Computed values

DFT (PBE) predicts that ordered Mg0.25Cd0.25Zn0.5O (space group Amm2) (ε = +1.5% along [010], all other strain components zero) has an average electron effective mass of 0.18 m₀.
PET-MAD-S 1.6 (machine-learned potential) gives BiCdBaF (space group P4/nmm) (-1% uniaxial deformation along [001]) a mean atomic volume of 27 Å³/atom.
DFT (PBEsol) gives ordered In0.5Ga1.5O3 (space group Cm) a d_min(Ga–first shell) of 1.786 Å and a maximum first-shell bond length around gallium of 2.159 Å.
PET-OMAD-S (machine-learned potential) gives indium metal (In) (space group I-43d) (-2% biaxial strain parallel to (001)) an energy relative to the unstrained structure of 2.902 meV/atom and a mean biaxial stress (tension positive) of -0.940 GPa.
DFT (PBEsol) predicts that ordered Sc0.25Ga0.25Al0.5N (space group P-42m) ((001) plane strained biaxially by +1.6%, remaining dimensions unchanged) has a lowest q = 0 optical phonon frequency ν_opt (minus sign if imaginary) of 204.5 cm-1 and an orientationally averaged electronic relative permittivity ε_r,∞ of 5.774.
DFT (PBE) gives TiTaAl2 (space group P3m1) (+2.4% biaxial strain in the (0001) plane, other dimensions held) an energy relative to the unstrained structure of 16.09 meV/atom and a mean biaxial stress (tension positive) of 6.204 GPa.
rev-vdW-DF2 gives MgGeO2 (space group C2/m) (pressure: 10 GPa) a lattice parameter a of 4.217 Å, a lattice parameter b of 4.145 Å, a unit-cell parameter c of 9.989 Å, a volumetric mass density of 4.913 g/cc, a mean nearest-neighbour (NN) spacing of 2.015 Å and a d_min(Mg–first shell) of 2.071 Å.
DFT (PBEsol) predicts that GaBAsSb (space group P3m1) has a formation energy from the elements of 0.2 eV atom⁻¹.
PET-OMat-S (machine-learned potential) predicts that Ga2MnHf (space group Cmmm) (remark: without LO-TO splitting) has a highest phonon wavenumber at q = 0 (without LO–TO splitting) of 214 cm-1.
PET-OMat-S (machine-learned potential) gives ordered CsCuBr2.5I0.5 (space group Fmm2) a bulk modulus B_0 of 11 GPa.
DFT (PBEsol) gives Zn2VLa (space group P4/mmm) (fixed LaMnZn2 cell) a calculated band gap of 0.0 eV.
DFT (PBE) gives Sn6Cu3AuCo2 (space group P312) (+3.6% uniaxial deformation along [11-20]) a calculated band gap of 0.0 eV.